Simulation summary

Compound & Symmetry & Functional & Result & lab value \\
\hline
TaW$_{3}$N & #129 & PBEsol, quasi-harmonic to first order & direction-averaged linear CTE at 300 K from PBEsol 4.9 ×10⁻⁶ K⁻¹; DFT-PBEsol average linear TEC in the range 300–1000 K 5.4 ×10⁻⁶ K⁻¹; PBEsol Grüneisen parameter γ at 300 K 1.80; isochoric thermal pressure coefficient at 300 K calculated with the PBEsol functional 4.86 MPa/K & - \\
ScZr$_{5}$ & #189 & PBEsol, quasi-harmonic to first order & direction-averaged linear CTE at 300 K from PBEsol 6.6 ×10⁻⁶ K⁻¹; DFT-PBEsol average linear TEC in the range 300–1000 K 7.0 ×10⁻⁶ K⁻¹; PBEsol Grüneisen parameter γ at 300 K 0.99; isochoric thermal pressure coefficient at 300 K calculated with the PBEsol functional 1.79 MPa/K & - \\
SrPd$_{5}$P$_{3}$ & #63 & PBEsol, quasi-harmonic to first order & direction-averaged linear CTE at 300 K from PBEsol 12.6 ×10⁻⁶ K⁻¹; DFT-PBEsol average linear TEC in the range 300–1000 K 13.3 ×10⁻⁶ K⁻¹; PBEsol Grüneisen parameter γ at 300 K 2.20; isochoric thermal pressure coefficient at 300 K calculated with the PBEsol functional 5.15 MPa/K & - \\
rocksalt zirconium monoboride & - & PBEsol, quasi-harmonic to first order & direction-averaged linear CTE at 300 K from PBEsol 5.8 ×10⁻⁶ K⁻¹; DFT-PBEsol average linear TEC in the range 300–1000 K 6.8 ×10⁻⁶ K⁻¹; PBEsol Grüneisen parameter γ at 300 K 1.21; isochoric thermal pressure coefficient at 300 K calculated with the PBEsol functional 2.88 MPa/K & - \\
cubic gallium phosphide & - & PBEsol, quasi-harmonic to first order & direction-averaged linear CTE at 300 K from PBEsol 5.1 ×10⁻⁶ K⁻¹; DFT-PBEsol average linear TEC in the range 300–1000 K 5.9 ×10⁻⁶ K⁻¹; PBEsol Grüneisen parameter γ at 300 K 0.71 & linear thermal expansion coefficient = 5.3 10⁻⁶/K (zincblende, 300 K), Grüneisen parameter = 0.76 (high-temperature value, thermal expansion) \\
Sr$_{2}$PdPtP$_{2}$ & #44 & PBEsol, quasi-harmonic to first order & direction-averaged linear CTE at 300 K from PBEsol 11.7 ×10⁻⁶ K⁻¹; DFT-PBEsol average linear TEC in the range 300–1000 K 12.3 ×10⁻⁶ K⁻¹; PBEsol Grüneisen parameter γ at 300 K 1.64 & - \\
KBaP & #194 & PBEsol, quasi-harmonic to first order & direction-averaged linear CTE at 300 K from PBEsol 26.7 ×10⁻⁶ K⁻¹; PBEsol Grüneisen parameter γ at 300 K 1.84; isochoric thermal pressure coefficient at 300 K calculated with the PBEsol functional 2.44 MPa/K & - \\
NaTmTl$_{2}$ & #225 & PBEsol, quasi-harmonic to first order & direction-averaged linear CTE at 300 K from PBEsol 19.5 ×10⁻⁶ K⁻¹; PBEsol Grüneisen parameter γ at 300 K 1.56 & - \\